Simulation summary

Formula, Symmetry, Case, Method, Result
TaW4Mo, P21/m, -, DFT-PBEsol, density of states within about 0.4 eV of the Fermi energy 0.420 states/eV per atom
orthorhombic NiAu4Cu3Sn4 intermetallic, No. 47, "Sn_{i}^× defect, periodic cell with 24 atoms", DFT-r2SCAN, density of states within about 0.4 eV of the Fermi energy 0.353 states/eV per atom
orthorhombic manganese iron cobalt boride MnFe6CoB4, No. 35, "Co_{Fe}^× defect (next to 4 B, 1 Co, 7 Fe and 3 Mn), periodic cell with 36 atoms", HSE12, density of states within about 0.4 eV of the Fermi energy 0.243 states/eV per atom; spin polarization near E_F -7.71 %; total magnetic moment per cell 63.49 μ_B; maximum atom-resolved spin moment 3.409 μ_B
trigonal gold bismuth antimonide Au3Bi5Sb, No. 157, -, DFT-r2SCAN, density of states within about 0.4 eV of the Fermi energy 0.480 states/eV per atom